{"compound": "Zr2NbCo2", "space_group": "Immm", "system": "+2.4% biaxial strain in the (001) plane", "method": "r2SCAN", "lattice constant a [Å]": 3.896, "lattice constant b [Å]": 5.471, "lattice constant c [Å]": 8.100, "density [g/cm³]": 7.563, "mean distance to the nearest neighbour [Å]": 2.593, "shortest distance from Co to its first shell of neighbours [Å]": 2.431}
{"compound": "Mg6Se4TeS", "space_group": "Cm", "method": "LDA", "remark": "doubtful: it includes the strain energy of another functional's geometry", "energy of formation [eV per atom]": -1.14}
{"compound": "CsRbBr4", "space_group": "C2/m", "method": "PBEsol", "remark": "doubtful", "hole mass (harmonic mean over directions) [m_e]": 0.764}
{"compound": "BaCaPdGa", "space_group": "R3m", "method": "HSE06", "calculated band gap [eV]": 0.00}